{"formula": "Nd3Rh2Ge2", "sg": "Pbcm", "xc": "PBEsol", "Hubbard-I promotion energy of an f electron into empty conduction states [eV]": 4.6}
{"formula": "Pr3AsSe2", "sg": "Immm, #71", "xc": "PBEsol", "Hubbard-I promotion energy of an f electron into empty conduction states [eV]": 4.4}